Calculations on HfTiGe2Se8 (I-4, No. 82) with r2SCAN yield a density of states within about 0.4 eV of the Fermi energy of 0.266 states/eV per atom and an energy relative to the composition-weighted average of HfGeSe4 and TiGeSe4 in their I41/a forms of 3.300 meV per atom. Calculations on BaMg6Ag2 (P4/mmm) with LDA yield a density of states within about 0.4 eV of the Fermi energy of 0.495 states/eV per atom. With HSE06, we obtain for a Cd-for-Au substitution (Cd(Au)) (site 1 of 3) in Sr2MgAu4In3 (C222, No. 21) (on 1 of 12 sublattice sites) a density of states within about 0.4 eV of the Fermi energy of 0.412 states/eV per atom. Calculations on a Ga-for-Si substitution (Ga(Si)) (next to 3 Hf and 6 Pt) in Hf3Pt4Si4 (C2/m, No. 12) (on 1 of 12 sublattice sites) with r2SCAN yield a density of states within about 0.4 eV of the Fermi energy of 0.308 states/eV per atom. With HISS, we obtain for a Si-for-Al substitution (Si(Al)) (site 3 of 7) in CuAl3 (P-3m1, No. 164) (dopant: Si, 8.33%) (remark: doubtful: differences from other cells or methods may come from unequal k-meshes, smearings or other settings) a density of states within about 0.4 eV of the Fermi energy of 0.268 states/eV per atom. Calculations on Sb substituting for Sn (site 2 of 3) in Ir5Sn7 (I4mm) (1 in 21) with PBEsol yield a density of states within about 0.4 eV of the Fermi energy of 0.376 states/eV per atom. Calculations on a neutral Ru-on-Ga antisite in Sc3RuCo2Ga3 (P31m) (27-atom cell) with PBEsol yield a density of states within about 0.4 eV of the Fermi energy of 0.822 states/eV per atom, an electron spin polarization in an energy window around EF of -2.34 %, a total magnetization of the cell of 1.027 μ_B and a maximum local spin moment of 0.257 μ_B. With HSE06, we obtain for a neutral Si vacancy (Vac(Si)) (next to 2 Si, 4 Ta and 2 V) in TiTa2VSi8 (C2, No. 5) (periodic cell with 36 atoms) a density of states within about 0.4 eV of the Fermi energy of 0.272 states/eV per atom, an electron spin polarization in an energy window around EF of 0.21 %, a total magnetization of the cell of 2.718 μ_B and a maximum local spin moment of 1.028 μ_B. Calculations on Zn3Ga5 (R-3m, No. 166) with PBEsol (remark: doubtful) yield a density of states within about 0.4 eV of the Fermi energy of 0.337 states/eV per atom. With r2SCAN, we obtain for a Li-for-Mg substitution (Li(Mg)) (site 1 of 2) in Mg3Pt12Au (P4/mmm, No. 123) (on 1 of 6 sublattice sites) a density of states within about 0.4 eV of the Fermi energy of 0.764 states/eV per atom. Calculations on a Cl-for-O substitution (Cl(O)) in karelianite (V2O3) (on 1 of 24 sublattice sites) with PBEsol (remark: doubtful: the cells may be in different spin or electronic states, so their differences needn't come from the stated change) yield a density of states within about 0.4 eV of the Fermi energy of 0.616 states/eV per atom, an electron spin polarization in an energy window around EF of 24.09 %, a total magnetization of the cell of 14.22 μ_B and a maximum local spin moment of 1.127 μ_B. Calculations on a Rb-for-Ba substitution (Rb(Ba)) in BaPt2In (P63/mmc, No. 194) (on 1 of 8 sublattice sites) with r2SCAN+SOC yield a density of states within about 0.4 eV of the Fermi energy of 0.401 states/eV per atom. Calculations on ordered NbAs0.25P0.75 (Cm, No. 8) with HSE06 (remark: doubtful: the average over energy may be far from the value at the Fermi level itself, and can even change the other way) yield a density of states within about 0.4 eV of the Fermi energy of 0.153 states/eV per atom. With PBEsol, we obtain for ordered Hf0.5Ti0.5N (P63/mmc, No. 194) a density of states within about 0.4 eV of the Fermi energy of 0.148 states/eV per atom. Calculations on a neutral Ni vacancy (V(Ni)) in PdNi2S4 (I41/amd, No. 141) (periodic cell with 28 atoms) with PBEsol yield a density of states within about 0.4 eV of the Fermi energy of 0.562 states/eV per atom. With HISS, we obtain for a neutral Se interstitial (Se(i)) in La5Pb3Se (P63/mcm, No. 193) (periodic cell with 36 atoms) a density of states within about 0.4 eV of the Fermi energy of 0.466 states/eV per atom. With optB88-vdW, we obtain for a Zr-for-Nb substitution (Zr(Nb)) in Nb2V3Rh (P63/mmc, No. 194) (on 1 of 12 sublattice sites) a density of states within about 0.4 eV of the Fermi energy of 1.139 states/eV per atom. Calculations on a Si-for-Ti substitution (Si(Ti)) (12-fold site) in Ti5Se4 (I4/m, No. 87) (on 1 of 15 sublattice sites) with r2SCAN+D3(BJ) yield a density of states within about 0.4 eV of the Fermi energy of 0.645 states/eV per atom. With PBEsol, we obtain for a neutral Zr vacancy (V(Zr)) (14-fold site) in Zr4Ru5Ga (P4/mmm, No. 123) (periodic cell with 40 atoms) a density of states within about 0.4 eV of the Fermi energy of 0.447 states/eV per atom. Calculations on CaSn2Bi2 (P21/m, No. 11) with BEEF-vdW yield a density of states within about 0.4 eV of the Fermi energy of 0.448 states/eV per atom. With HSE03, we obtain for a Fe-for-Ir substitution (Fe(Ir)) (site 2 of 2) in RuIr3 (I4/mmm, No. 139) (on 1 of 24 sublattice sites) a density of states within about 0.4 eV of the Fermi energy of 0.686 states/eV per atom, an electron spin polarization in an energy window around EF of -1.83 % and a maximum local spin moment of 3.599 μ_B. With r2SCAN, we obtain for HfPdAu2 (Pmmn, No. 59) a density of states within about 0.4 eV of the Fermi energy of 0.385 states/eV per atom. Calculations on a neutral Al vacancy (V(Al)) (site 4 of 6) in CoAl11 (P-3m1, No. 164) (periodic cell with 48 atoms) with HSE06 yield a density of states within about 0.4 eV of the Fermi energy of 0.347 states/eV per atom, an electron spin polarization in an energy window around EF of -4.94 % and a maximum local spin moment of 1.438 μ_B. With PBEsol, we obtain for spinel NiCo2S4 a density of states within about 0.4 eV of the Fermi energy of 0.531 states/eV per atom.